Computed values

crystal; space group; system; method; remark; defect formation energy [eV]
Au5 Ga1; R32; neutral V_Au (next to 10 Au and 2 Ga), supercell of 24 atoms, under gallium-rich conditions; SevenNet-0 (machine-learned potential); doubtful: it relaxed to a cell whose proportions differ from the given one's by over 8%; -0.04
In3P2As; P3m1; neutral In vacancy (site 4 of 6), 36-atom cell, from the pure elements; PBE+D3; doubtful: it includes the strain energy of another functional's geometry; 3.20
Mg2 S1 Se1; C2/m; neutral V_S, 72-atom supercell under -2.4% (11-20) biaxial strain ({110} of the parent cubic lattice), pure-element chemical potentials; PET-MAD-S 1.6 (machine-learned potential); -; 3.92
Al4 Co1 Cu1; P4/mmm; neutral Co_Al, supercell size: 24 atoms, reference: pure elements; MACE-MPA-0 (machine-learned potential); -; 0.14
LiHf2Rh4In; R-3m; neutral Rh vacancy (next to 4 Hf, 1 In, 3 Li and 6 Rh), 32-atom cell, from the pure elements; PBEsol; -; 2.56
Ge1 Si1 W1; I4mm; neutral V_Si, supercell size: 27 atoms, reference: pure elements; MACE-MPA-0 (machine-learned potential); -; 1.27
C1 Hf1 N1 W1; P3m1; neutral C_N, supercell size: 36 atoms, reference: pure elements; LAK; doubtful: it includes the strain energy of another functional's geometry; 1.96
Ge2 Si1 Sn1; R3m; neutral V_Sn, supercell size: 28 atoms, reference: pure elements; PBE; doubtful: it includes the strain energy of another functional's geometry; 1.10
Nb1 S3 Se1 W1; P3m1; neutral V_W, supercell size: 24 atoms, reference: pure elements; PBE+D3(BJ); -; 5.23
C6 Si5 Sn1; P3m1; neutral C_i, supercell size: 36 atoms, reference: pure elements; MACE-MPA-0 (machine-learned potential); -; 3.21
SnSe2; -; neutral Se-on-Sn antisite in a sheet, 36-atom cell, Sn-rich; PBE; -; 2.04
CsGeI3; R3m; neutral I vacancy, 45-atom cell, from the pure elements; PET-OMat-S (machine-learned potential); -; 1.49
Ag1 Al1 Cu1; P3m1; neutral V_Al, supercell size: 27 atoms, reference: pure elements; optB88-vdW; -; 0.98
Cd1 Mg2 O4 Zn1; P3m1; neutral V_Zn, supercell size: 32 atoms, reference: pure elements; LDA; -; 6.59
Ag1 As1 Bi1 I1; R3m; neutral Bi_I, supercell size: 28 atoms, reference: pure elements; PBE; -; 1.56
zinc blende gallium arsenide; -; neutral Ga_As, supercell of 54 atoms, under arsenic-rich conditions; PBE; -; 2.56
TaNbMo2Al12; Pmmm; neutral Al-on-Mo antisite, 32-atom cell, from the pure elements; PET-OMat-S (machine-learned potential); -; 1.74
ZrTiSi4; Amm2; neutral Si vacancy (site 1 of 4), 30-atom cell, from the pure elements; revPBE; doubtful: it includes the strain energy of another functional's geometry; 0.92
Al1 Ga1 N2; P3m1; neutral V_N (next to 1 Al and 3 Ga), supercell size: 32 atoms, reference: pure elements; rSCAN; doubtful: it includes the strain energy of another functional's geometry; 4.52
potassium stannate; Pnma; neutral V_K, supercell size: 24 atoms, reference: pure elements; r2SCAN; doubtful: it includes the strain energy of another functional's geometry; 4.29
Bi1 Sb3 Te6; -; neutral V_Te (site 1 of 6) in a sheet, supercell size: 20 atoms, reference: pure elements; PET-OMat-S+D3(BJ) (machine-learned potential); -; 1.32
In4 S1 Se2 Te1; P3m1; neutral V_In (site 1 of 4), supercell size: 32 atoms, reference: pure elements; WC; doubtful: it includes the strain energy of another functional's geometry; 2.84
LaPt2Si; R-3m; neutral Si vacancy, 32-atom cell, from the pure elements; PBE; doubtful: it includes the strain energy of another functional's geometry; 2.08
ScAlN2; P-6m2; neutral Sc vacancy, 48-atom cell, from the pure elements; LDA; -; 9.80
TiCrCN; R3m; neutral C vacancy, 28-atom cell, from the pure elements; SevenNet-0 (machine-learned potential); not the ground state; -0.26
yttrium hexaboride; Pm-3m; neutral B_i, supercell of 28 atoms, under yttrium-rich conditions; MACE-MPA-0 (machine-learned potential); -; 3.46
C1 Ge1 Si2; R3m; neutral V_C, supercell size: 28 atoms, reference: pure elements; LDA; -; -1.48
ZrCu5; F-43m; neutral N interstitial, 24-atom cell, Zr-rich; PBEsol; doubtful; 0.49
chalcopyrite beryllium silicon nitride; -; neutral Be_Si, supercell size: 32 atoms, reference: pure elements; LAK; doubtful: it includes the strain energy of another functional's geometry; 5.34
Pt2 S6 Sn1; P-3m1; neutral V_S (site 3 of 3), supercell size: 36 atoms, reference: pure elements; SevenNet-0+D3(BJ) (machine-learned potential); -; 1.02
S1 Te2 Zr3; R32; neutral V_Te, supercell size: 24 atoms, reference: pure elements; PBEsol; doubtful: it includes the strain energy of another functional's geometry; 4.23
Al1 O6 Sc1 Y2; R3; neutral V_Y (site 2 of 2), supercell size: 40 atoms, reference: pure elements; SevenNet-l3i5 (machine-learned potential); -; 11.44